SCAN predicts that D022 VPt₃ (-3% strain applied along the [110] axis) has a N(E) within ~0.2 eV of E_F of 0.744 states/eV per atom, a Fermi velocity averaged over the Fermi surface of 4.170 10⁵ m/s, a spin polarisation near the Fermi level of 28.67 % and a maximum atom-resolved spin moment of 1.147 μ_B. Measurements on unstrained VPt3 (phase not stated) find an ordered moment of 1 μB (for V, 1.7 K, atomically ordered).

DFT (PBEsol) gives ZnSnS₂ (P4mm) (remark: doubtful) a N(E) within ~0.2 eV of E_F of 0.188 states/eV per atom.

DFT (PBE) predicts that HfTaNb₂N₄ (Pmm2) (-1.5% isotropic strain within the (001) plane) has a N(E) within ~0.2 eV of E_F of 0.314 states/eV per atom.

vdW-DF-cx predicts that Ti2Cl3I3 (Pm) (remark: doubtful) has a N(E) within ~0.2 eV of E_F of 0.467 states/eV per atom.